{"formula": "monoclinic HfO2(001) on amorphous SiO2", "case": "Hf atom (bonded to 6 O at 2.07 to 2.53 Å and 1 Hf at 3.24 Å; 1.7 Å from the defect's centre; 1.4 Å into the monoclinic HfO2 from the interface) at an O vacancy (charge 0; 0.7 Å into the monoclinic HfO2 from the interface) in a stack", "xc": "r2SCAN ΔSCF on HSE06 geometries", "remark": "atoms' shifts narrowly missed their lab check; one small model of the interface; the frozen core made Hf's shifts 21% too large in test molecules", "Hf 4f BE shift vs. the same atom without the defect [eV]": -0.55}